First-principles data

unmodified copper (100), ordered monolayer of C6H6O (R-OH → RO* + ½ H2, R = phenyl)
functional: optB88-vdW on rev-vdW-DF2 geometries
remark: this kind of calculation missed its lab check
packing density with the lowest energy per molecule (out of 3.94, 4.51 and 5.26): 3.94 molecules/nm²

bare (001)-oriented monoclinic HfO2 surface, ordered monolayer of the phosphonic acid C11H23O3P (R-PO(OH)2 → RPO3H* + H*, R = undec-10-enyl, H* on a surface anion)
functional: BEEF-vdW on rev-vdW-DF2 geometries
remark: this kind of calculation missed its lab check; at one density or more, includes a rearrangement of the surface; at one density or more, protons moved, so the layer isn't quite the equation's product
packing density with the lowest energy per molecule (out of 2.53 and 3.79): 2.53 molecules/nm²

bare NiAl(110) surface, ordered monolayer of the alkyne C8H6 (R-C≡CH → RCC* + ½ H2, R = phenyl)
functional: optB88-vdW on rev-vdW-DF2 geometries
remark: this kind of calculation missed its lab check
packing density with the lowest energy per molecule (out of 3.46 and 4.33): 4.33 molecules/nm²

bare θ-TaN(0001), Ta termination, ordered monolayer of the phosphonic acid C12H27O3P (R-PO(OH)2 → RPO3H* + ½ H2, R = dodecyl)
functional: rev-vdW-DF2
remark: this kind of calculation missed its lab check; at one density or more, a head's P has sunk onto the metal, so it's no plain phosphonate; at one density or more, a packing with broken molecules is lower, so the layer may not last; at one density or more, a proton has passed between the heads, so the equation gives their average form; at one density or more, a packing that reacted further is lower, so the layer may not last
packing density with the lowest energy per molecule (out of 3.36, 3.84 and 4.48): 3.84 molecules/nm²

adsorbate-free α-Al2O3(0001), ordered monolayer of the phosphonic acid C11H26NO3P (R-PO(OH)2 → RPO3H* + H*, R = 11-aminoundecyl, H* on a surface anion)
functional: r2SCAN+rVV10 on rev-vdW-DF2 geometries
remark: this kind of calculation missed its lab check; at one density or more, protons moved, so the layer isn't quite the equation's product; at one density or more, includes a rearrangement of the surface
packing density with the lowest energy per molecule (out of 2.56, 3.41 and 5.11): 2.56 molecules/nm²

bare AlN(10-10), ordered monolayer of the phosphonic acid C11H26NO3P (R-PO(OH)2 → RPO3H* + H*, R = 11-aminoundecyl, H* on a surface anion)
functional: BEEF-vdW on rev-vdW-DF2 geometries
remark: this kind of calculation missed its lab check; at one density or more, protons moved, so the layer isn't quite the equation's product; at one density or more, the molecules pull a cation off the surface, and may etch it
packing density with the lowest energy per molecule (out of 2.59, 3.24 and 4.32): 3.24 molecules/nm²

bare monoclinic ZrO2(-111), ordered monolayer of the carboxylic acid C12H25NO2 (R-COOH → RCOO* + H*, R = 11-aminoundecyl, H* on a surface anion)
functional: r2SCAN+rVV10 on rev-vdW-DF2 geometries
remark: this kind of calculation missed its lab check
packing density with the lowest energy per molecule (out of 2.25 and 4.51): 2.25 molecules/nm²

unmodified titanium (0001), ordered monolayer of the phosphonic acid C8H19O3P (R-PO(OH)2 → RPO3H* + ½ H2, R = octyl)
functional: rev-vdW-DF2
remark: this kind of calculation missed its lab check; r2SCAN+rVV10's magnetism here may be an artefact; at one density or more, without spin, though the layer may be magnetic; at one density or more, a packing with broken molecules is lower, so the layer may not last; at one density or more, a packing that reacted further is lower, so the layer may not last
packing density with the lowest energy per molecule (out of 3.37, 3.85 and 4.49): 3.37 molecules/nm²

unmodified rhenium (0001), ordered monolayer of the carboxylic acid C7H6O2 (R-COOH → RCOO* + ½ H2, R = phenyl)
functional: r2SCAN+rVV10 on rev-vdW-DF2 geometries
remark: this kind of calculation missed its lab check; at one density or more, a ring has leant over, and binds through its carbons
packing density with the lowest energy per molecule (out of 3.81, 4.36 and 5.08): 3.81 molecules/nm²

clean rutile TiO2(110), ordered monolayer of the alcohol C12H26O (R-OH → RO* + H*, R = dodecyl, H* on a surface anion)
functional: r2SCAN+rVV10 on rev-vdW-DF2 geometries
remark: this kind of calculation missed its lab check; sensitive to the slab's thickness; at one density or more, not every molecule is bonded to the surface; at one density or more, protons moved, so the layer isn't quite the equation's product
packing density with the lowest energy per molecule (out of 2.61, 3.49 and 5.23): 3.49 molecules/nm²

bare TiN(100) surface, ordered monolayer of the carboxylic acid C12H24O3 (R-COOH → RCOO* + ½ H2, R = 11-hydroxyundecyl)
functional: rev-vdW-DF2
remark: this kind of calculation missed its lab check
packing density with the lowest energy per molecule (out of 3.2, 3.74 and 4.48): 4.48 molecules/nm²

unmodified iridium (111), ordered monolayer of the thiol C10H5F17S (R-SH → RS* + ½ H2, R = 1H,1H,2H,2H-perfluorodecyl)
functional: optB88-vdW on rev-vdW-DF2 geometries
remark: this kind of calculation missed its lab check
packing density with the lowest energy per molecule (out of 2.24, 2.62 and 3.14): 2.62 molecules/nm²